DFT results

- nickeline (NiAs), at 5 GPa: PBEsol ρλ along the c-axis 7.678 10⁻¹⁶ Ω m²
- GeSiC2 in R3m, +3% biaxial strain in the (0001) plane, other dimensions held: PBE0@PBE calculated smallest direct gap 3.360 eV
- B1 SrO: LDA ν (Hill average) 0.246, longitudinal wave speed c_L in a polycrystal 6.000 km s⁻¹, polycrystalline transverse sound velocity 3.483 km s⁻¹, Debye characteristic temperature from elastic data 454.4 K [experiment: Poisson's ratio 0.21, longitudinal speed of sound 5.674 km/s (rock salt, single crystal, 300 K, Hill average from single-crystal constants, ultrasonic pulse), transverse speed of sound 3.43 km/s (300 K, Hill average of single-crystal elastic constants), Debye temperature 438.5 K (rock salt, 296 K, from elastic constants, Hill average of single-crystal elastic constants, ultrasonic pulse)]
- body-centered cubic Li, started as bcc: PBEsol intrinsic resistivity at 300 K 11.1 μΩ cm [experiment: resistivity 8.5 μΩ cm (bcc)]